## Tb<sub>5</sub>YN<sub>4</sub> [P-3m1, no. 164]
r²SCAN results
modulus of elasticity in shear: 49 GPa
modulus of elasticity in tension: 127 GPa

## AuO [Pbcn, no. 60]
r²SCAN results
modulus of elasticity in shear: 28 GPa
modulus of elasticity in tension: 77 GPa

## TiSiS [P4/nmm, no. 129]
r²SCAN results
modulus of elasticity in shear: 99 GPa
modulus of elasticity in tension: 239 GPa

## Nb<sub>2</sub>Mo<sub>2</sub>C<sub>3</sub> [C2/m, no. 12]
GGA-PBEsol results
modulus of elasticity in shear: 135 GPa
modulus of elasticity in tension: 339 GPa

## Ca<sub>2</sub>HgAsP [Cmc2<sub>1</sub>, no. 36]
r²SCAN results
modulus of elasticity in shear: 31 GPa
modulus of elasticity in tension: 76 GPa

## Sr2PtSb2 [Cmc21]
r²SCAN results
modulus of elasticity in shear: 18 GPa
modulus of elasticity in tension: 49 GPa

## Cu<sub>2</sub>AuNbTe<sub>4</sub> [P-42m, no. 111]
r2SCAN+rVV10 results
modulus of elasticity in shear: 23 GPa
modulus of elasticity in tension: 57 GPa

## La<sub>2</sub>Cu<sub>2</sub>O<sub>5</sub> [Pna2<sub>1</sub>, no. 33]
r2SCAN+U results
modulus of elasticity in shear: 36 GPa
modulus of elasticity in tension: 98 GPa

## orthorhombic praseodymium scandate
r²SCAN results
modulus of elasticity in shear: 88 GPa
modulus of elasticity in tension: 225 GPa

## Fe<sub>2</sub>Ga<sub>3</sub>N<sub>5</sub> [Cmc2<sub>1</sub>, no. 36]
r²SCAN results
modulus of elasticity in shear: 86 GPa
modulus of elasticity in tension: 225 GPa

## K2CuNpO6 [I4/m]
r2SCAN+U results
modulus of elasticity in shear: 31.7 GPa
modulus of elasticity in tension: 80.4 GPa

## Sr<sub>4</sub>TiTa<sub>3</sub>O<sub>12</sub> [P4/mmm, no. 123]
r²SCAN results
modulus of elasticity in shear: 98 GPa
modulus of elasticity in tension: 251 GPa

## SrDy<sub>2</sub>O<sub>4</sub> [Pnma, no. 62]
r²SCAN results
modulus of elasticity in shear: 69 GPa
modulus of elasticity in tension: 175 GPa

## Cd2Te3O8 [C2/c]
r²SCAN results
modulus of elasticity in shear: 19 GPa
modulus of elasticity in tension: 48 GPa

## CoBe<sub>4</sub>B [R3m, no. 160]
r²SCAN results
modulus of elasticity in shear: 207 GPa
modulus of elasticity in tension: 457 GPa

## RhIrO<sub>4</sub> [P-42<sub>1</sub>m, no. 113]
r²SCAN results
modulus of elasticity in shear: 108 GPa
modulus of elasticity in tension: 286 GPa

## Nb<sub>5</sub>TcNi<sub>2</sub>B<sub>6</sub> [Cm, no. 8]
r²SCAN results
modulus of elasticity in shear: 175 GPa
modulus of elasticity in tension: 434 GPa

## FeW<sub>2</sub>O<sub>6</sub> [Immm, no. 71]
r²SCAN results
modulus of elasticity in shear: 83 GPa
modulus of elasticity in tension: 219 GPa

## TiTaIrPtSi<sub>2</sub> [Pmm2, no. 25]
GGA-PBEsol results
modulus of elasticity in shear: 80 GPa
modulus of elasticity in tension: 212 GPa

## TiSi2-type titanium digermanide
GGA-PBEsol results
modulus of elasticity in shear: 94 GPa
modulus of elasticity in tension: 225 GPa

## AgSbTe<sub>3</sub> [R3m, no. 160]
r2SCAN+D4 results
modulus of elasticity in shear: 17 GPa
modulus of elasticity in tension: 46 GPa

## HgWSe2 [P-6m2]
r2SCAN+rVV10 results
modulus of elasticity in shear: 22 GPa
modulus of elasticity in tension: 57 GPa

## Be<sub>2</sub>B<sub>2</sub>O<sub>5</sub> [Cc, no. 9]
r²SCAN results
modulus of elasticity in shear: 163 GPa
modulus of elasticity in tension: 388 GPa

## Cu<sub>2</sub>Ge<sub>3</sub>O<sub>8</sub> [C2/m, no. 12]
r2SCAN+U results
modulus of elasticity in shear: 79 GPa
modulus of elasticity in tension: 205 GPa

## Ni<sub>5</sub>Te<sub>4</sub> [Pmm2, no. 25]
r²SCAN results
modulus of elasticity in shear: 36 GPa
modulus of elasticity in tension: 90 GPa

## HfZr5N8 [R-3m]
r²SCAN results
modulus of elasticity in shear: 92 GPa
modulus of elasticity in tension: 242 GPa

## LiSc<sub>2</sub>MgZn<sub>2</sub>Ga<sub>4</sub>Al<sub>14</sub> [P4mm, no. 99]
r²SCAN results
modulus of elasticity in shear: 47 GPa
modulus of elasticity in tension: 119 GPa

## Tb<sub>4</sub>CO<sub>3</sub> [P2/c, no. 13]
r²SCAN results
modulus of elasticity in shear: 100 GPa
modulus of elasticity in tension: 247 GPa

## RbCu<sub>3</sub>O<sub>2</sub> [P-3m1, no. 164]
r²SCAN results
modulus of elasticity in shear: 9 GPa
modulus of elasticity in tension: 24 GPa

## Cu<sub>2</sub>AlO<sub>3</sub> [Pmmn, no. 59]
r2SCAN+U+rVV10 results
modulus of elasticity in shear: 53 GPa
modulus of elasticity in tension: 139 GPa

## YReCo [Imma, no. 74]
r²SCAN results
modulus of elasticity in shear: 56 GPa
modulus of elasticity in tension: 148 GPa

## V<sub>2</sub>CSb [P6<sub>3</sub>/mmc, no. 194]
r²SCAN results
modulus of elasticity in shear: 58 GPa
modulus of elasticity in tension: 154 GPa